Compound; Symmetry; Case; Functional; Remark; Formation energy [eV]
intermetallic Y3Sn4; Cmcm; neutral vacancy on the Y sublattice, site 4c at 0 0.06 0.25, Y-rich; r2SCAN; -; 3.2
wurtzstannite Cu2HgGeS4; -; neutral vacancy on the S sublattice, site 2a at 0 0.34 0.09, S-rich; r2SCAN; -; 1.6
low clinoenstatite MgSiO3; -; neutral vacancy on the Mg sublattice, site 4e at 0.24 0.01 0.46, Mg-rich; r2SCAN; -; 9.8
intermetallic TiAuAl; P6_3/mmc; neutral vacancy on the Ti sublattice, Ti-rich; r2SCAN; -; 1.4
MgZnSeS; R3m; neutral vacancy on the S sublattice, S-rich; r2SCAN; -; 4.3
strontium manganese oxide (SrMn4O8); C2/m; neutral vacancy on the O sublattice, site 8j at 0.23 0.24 0.32, O-rich; r²SCAN+U; -; 3.1
B2 IrAl; Pm-3m; neutral Ir vacancy, Ir-rich; r2SCAN; -; 0.8
intermetallic FeCoAl12; Amm2; neutral vacancy on the Fe sublattice, Fe-rich; r2SCAN; -; 2.1
rock-salt MnO; Fm-3m; neutral O vacancy, O-rich; r²SCAN+U; -; 5.3
BaSiB2Se6; P1; neutral vacancy on the Ba sublattice, Ba-rich; r2SCAN; -; 7.1
strontium titanium oxide (SrTiO3); P4mm; neutral vacancy on the O sublattice, site 1b at 0.5 0.5 0.02, O-rich; r2SCAN; -; 5.0
YRh2B2C; I4/mmm; neutral vacancy on the Y sublattice, Y-rich; r2SCAN; -; 5.9
D03 FeCo3; -; neutral vacancy on the Co sublattice, site 8c at 0.25 0.25 0.25, Co-rich; r2SCAN; -; 1.6
manganese gallium germanide (MnGaGe); P4/nmm; neutral vacancy on the Mn sublattice, Mn-rich; r2SCAN; -; 0.8
monoclinic 6H-perovskite Ba3CaIr2O9; -; neutral vacancy on the Ca sublattice, Ca-rich; r2SCAN; -; 7.0
SiS; Cmc2_1; neutral vacancy on the Si sublattice, Si-rich; r²SCAN+rVV10; -; 1.3
intermetallic SrZn5; P6/mmm; neutral vacancy on the Sr sublattice, Sr-rich; r2SCAN; -; 2.3
MgZn3Se4; I-42m; neutral Se vacancy, Se-rich; r2SCAN; -; 3.9
Fr2BeH4; Pnma; neutral Be vacancy, Be-rich; r2SCAN; -; 2.2
SrBiS2F; P4/nmm; neutral S vacancy, site 2c at 0.25 0.25 0.39, S-rich; r²SCAN+rVV10; -; 1.7
gamma-TaON; -; neutral vacancy on the N sublattice, site 4i at 0.26 0 0.15, N-rich; r2SCAN; -; 3.7
intermetallic Sr2Pt2In; C2/c; neutral vacancy on the Sr sublattice, Sr-rich; r2SCAN; -; 2.6
rubidium magnesium hydride (Rb3MgH5); I4/mcm; neutral vacancy on the Rb sublattice, site 8h at 0.18 0.68 0, Rb-rich; r2SCAN; -; 2.8
lead titanium oxide (Pb15TiO17); Pmm2; neutral vacancy on the O sublattice, site 2g at 0 0.19 0.78, O-rich; r²SCAN+rVV10; -; 3.8
Ti2Ge3Si; Pmma; neutral Ge vacancy, site 2e at 0.25 0 0.75, Ge-rich; r2SCAN; ends as Si on Ge's site beside a vacancy of Si; 0.3
SrIn; Fdd2; neutral Sr vacancy, site 16b at 0.1 0.33 0.76, Sr-rich; r2SCAN; -; 2.0
intermetallic Ta2Co; I4/mcm; neutral vacancy on the Co sublattice, Co-rich; r2SCAN; -; 2.6
bismuth nickel oxide (BiNiO3); P-1; neutral vacancy on the Bi sublattice, site 2i at 0.01 0.45 0.23, Bi-rich; r²SCAN+U; -; 6.0
ordered Hf0.875Zr0.125O2; P1; neutral vacancy on the Zr sublattice, Zr-rich; r2SCAN; -; 15.8
zirconium cobalt silicide (Zr2CoSi2); C2/m; neutral vacancy on the Si sublattice, site 4i at 0.49 0 0.62, Si-rich; r2SCAN; -; 3.7
L21 Co2MnAl; -; neutral vacancy on the Co sublattice, Co-rich; r2SCAN; -; 1.7
intermetallic La5Ir2; C2/c; neutral vacancy on the Ir sublattice, Ir-rich; r2SCAN; -; 2.4